Simulation summary

the reaction CH3C(C)CH2* → CH3C(C)CH* + H* on Ru(10-11) / rev-vdW-DF2 (remark: not checked against measurements) / reaction energy for separately adsorbed reactants and products: -0.47 eV
the reaction CpH* → (Cp)* + H* on W(110) / rev-vdW-DF2 (remark: not checked against measurements) / reaction energy for separately adsorbed reactants and products: -0.61 eV
SiClCH3* dissociation to SiCH3* + Cl* over the Ru/Si-terminated CsCl-type RuSi(110) slab / RPBE//rev-vdW-DF2 (remark: not checked against measurements) / reaction energy for separately adsorbed reactants and products: 0.58 eV
Al(CH3CH(CH2)CH3)3* + Ti(CH3)Cl3* → Al(CH3CH(CH2)CH3)3Cl* + Ti(CH3)Cl2* on the Al-terminated γ-TiAl(110) surface / RPBE//rev-vdW-DF2 (remark: this method puts whole depositions too far uphill; may include the slab's own magnetism) / reaction energy for separately adsorbed reactants and products: -0.03 eV
the reaction IrO(acac)* → Ir(acac)* + O* on Ir(111), acac: acetylacetonate / RPBE//rev-vdW-DF2 (remark: this method puts whole depositions too far uphill) / reaction energy for separately adsorbed reactants and products: 0.37 eV
reaction TiCpCl* → Ti(Cp)* + Cl* on Si-terminated C54-TiSi2(111) / optB88-vdW//rev-vdW-DF2 (remark: this method puts whole depositions too far uphill) / reaction energy for separately adsorbed reactants and products: -0.12 eV
clean (111) surface of Al, reaction MoCl4* → MoCl3* + Cl* (further dissociation; following MoCl5 → MoCl4* + Cl*; the grafted Mo is bonded to four Al of the surface), 1.10 nm² surface cell / RPBE//r2SCAN+rVV10 (remark: not checked against measurements; other bonds change too) / energy change of the reaction: 0.37 eV
W(CH3)(ads) + H(ads) → W(ads) + CH4(ads) on Si-terminated tetragonal WSi2(112) / RPBE//rev-vdW-DF2 (remark: this method puts whole depositions too far uphill) / reaction energy for separately adsorbed reactants and products: 0.85 eV
methylated a-SiO2 representing SiOCH, with surface densities of 2.8 nm⁻² for Si-CH3 and 1.4 nm⁻² for OH, reaction O-H* + HfI4 → O-HfI3* + HI, 1.45 nm² supercell / optB88-vdW//r2SCAN+rVV10 (remark: not checked against measurements; one patch of a glass that a learned potential made; the slab may have a lower form) / reaction energy with the products still adsorbed, referenced to the separated reactants: -1.01 eV / ΔE, separated reactants → separated products: -0.53 eV / annealed-surface reaction energy, separated reactants to separated products: -0.74 eV / by-product desorption energy: 0.48 eV
bare molybdenum(110), reaction MoO2Cl2 → MoO2Cl* + Cl* at a full inhibitor layer of pivalic acid (bound by tBuCOOH → C5H9O* + O* + ½ H2; 2.6 per nm²), 1.54 nm² supercell / optB88-vdW//r2SCAN+rVV10 (remark: not checked against measurements) / reaction energy with the products still adsorbed, referenced to the separated reactants: -1.16 eV
pristine TiN(100), reaction [C4H7O]* + MoCl5 → Cl* + [C4H7O]MoCl4* at a full inhibitor layer of butanal (bound by butanal → C4H7O* + ½ H2; 5.6 per nm²), 1.78 nm² supercell / rev-vdW-DF2//r2SCAN+rVV10 (remark: not checked against measurements; other bonds change too) / reaction energy with the products still adsorbed, referenced to the separated reactants: -1.97 eV
GaAs(110), with one OH on each top Ga and one H on each top As, etch step *Ga + *AsH2 + HF(g) → *Ga-F + AsH3(g) (HF turning AsH2 into AsH3; once the site has reacted with 1 HF), 1.35 nm² surface cell / ωB97M-V//r2SCAN+rVV10 (remark: not checked against measurements; a surface atom is also pulled from its site; the surface is metastable, as it has a lower form) / E_rxn, isolated reactants to isolated products: -0.24 eV / energy of the adsorbed product state with respect to the separated reactants: 0.14 eV
surface dissociation step CH3CHCHC(CH3)O* + * → CH3CCHC(CH3)O* + H* on Co/Si-terminated CoSi(100) / RPBE//rev-vdW-DF2 (remark: not checked against measurements) / reaction energy for separately adsorbed reactants and products: 0.85 eV
HCO(a) → CH(a) + O(a) on the Si-terminated (111) face of NiSi2 / rev-vdW-DF2 (remark: not checked against measurements) / reaction energy for separately adsorbed reactants and products: 0.11 eV
NiSi(111) surface reaction SiH2N(C(CH3)(NCH(CH3)2))(CH(CH3)2) → SiHN(C(CH3)(NCH(CH3)2))(CH(CH3)2) + H (Ni/Si termination, all species adsorbed) / r2SCAN+rVV10//rev-vdW-DF2 (remark: not checked against measurements; the surface itself rearranges) / reaction energy for separately adsorbed reactants and products: -0.83 eV
surface reaction SiH4_ads → SiH3_ads + H_ads on Rh(111) with 7.0 × 10¹⁴ cm⁻² of preadsorbed Cl, surface cell area 1.01 nm² / RPBE//rev-vdW-DF2 (remark: not checked against measurements; an adsorbed state may be short-lived; it may split as it lands) / reaction energy for separately adsorbed reactants and products: 0.00 eV
surface dissociation step CH3CCCCH3* + * → CH3CCCCH2* + H* on Co/Si-terminated CoSi2(110) / RPBE//rev-vdW-DF2 (remark: not checked against measurements) / reaction energy for separately adsorbed reactants and products: 0.29 eV
reaction cyclo[CCCHCHCH]* → CCHCHCHC* on Al/Ni-terminated NiAl(110) / optB88-vdW//rev-vdW-DF2 (remark: not checked against measurements) / reaction energy for separately adsorbed reactants and products: -0.06 eV
hydroxylated monoclinic ZrO2(-111), with 4.5 bridging OH per nm², reaction O-Zr(NMe2)3* → O-Zr(NMe2)(NMeCH2)* + HNMe2 (hydrogen transfer between ligands; following O-H* + Zr(NMe2)4 → O-Zr(NMe2)3* + HNMe2; the grafted Zr is bonded to two O of the surface), 1.33 nm² cell / ωB97M-V//r2SCAN+rVV10 (remark: not checked against measurements) / overall reaction energy, products separated: 2.25 eV / reaction energy to separated products at the most favourable site found: 2.13 eV / energy of reaction to the adsorbed products (desorption not included): 0.97 eV / product desorption energy: 1.28 eV
amorphous Ta2O5 with 4.7 OH/nm², reaction C5H7O2* + H2O → Hacac + OH* at a full inhibitor layer of acetylacetone (enol) (bound by Hacac + OH* → C5H7O2* + H2O; 3.1 per nm²), 1.27 nm² supercell / optB88-vdW//r2SCAN+rVV10 (remark: r2SCAN+rVV10 missed its lab check on layers' densities and losses; one patch of a glass that a learned potential made; the slab has a lower form) / reaction energy with the products still adsorbed, referenced to the separated reactants: -0.39 eV / ΔE, separated reactants → separated products: 1.19 eV / annealed-surface reaction energy, separated reactants to separated products: 1.05 eV / by-product desorption energy: 1.58 eV
reaction H2* → 2 H* on Si-terminated tetragonal MoSi2(112) precovered with 12.1 Si per nm², surface cell area 1.24 nm² / optB88-vdW//rev-vdW-DF2 (remark: not checked against measurements; the surface itself rearranges; the layer rearranges into a lower form than its reference) / reaction energy for separately adsorbed reactants and products: -1.13 eV
the reaction Al(N(CH3)2)2(Cp)* → Al(N(CH3)2)(Cp)* + N(CH3)2* on Al-terminated θ-CuAl2(001) / optB88-vdW//rev-vdW-DF2 (remark: this method puts whole depositions too far uphill) / reaction energy for separately adsorbed reactants and products: -0.01 eV
loss of N(CH3)2 from surface-bound Al(CH2CHCH2)(N(CH3)2), giving Al(CH2CHCH2)* + N(CH3)2*, on Al/Ir-terminated IrAl(110) / r2SCAN+rVV10//rev-vdW-DF2 (remark: this method puts whole depositions too far uphill) / reaction energy for separately adsorbed reactants and products: 0.58 eV
bare a-Al2O3, reaction O-[C4H12NSi]* + MoO2Cl2 → O-MoOCl2(O[C4H12NSi])* at a full inhibitor layer of (dimethylamino)trimethylsilane (bound by SiMe3(NMe2) → SiC4H12N* + CH3*; 0.9 per nm²), 1.11 nm² supercell / r2SCAN+rVV10 (remark: not checked against measurements; one patch of a glass that a learned potential made) / reaction energy with the products still adsorbed, referenced to the separated reactants: -0.89 eV